[r2SCAN] sphalerite zinc selenide, vacancy-In pair (Vac_Zn–In_Zn), charge state -1 (remark: such values missed their lab check, which had only other elements): initial-state Se 3d binding-energy shift from the perfect crystal (one atom 4.4 Å from the defect's centre) = 0.12 eV, initial-state Zn 2p binding-energy shift from the perfect crystal (mean over 4 atoms 5.2 Å from the defect's centre) = -0.55 eV, initial-state Zn 2p binding-energy shift from the perfect crystal (one atom 5.9 Å from the defect's centre) = -0.56 eV